formula  symmetry  functional  formation energy [eV per atom]
ZrAuGe2  P4/mmm  DFT (PBEsol)  -0.47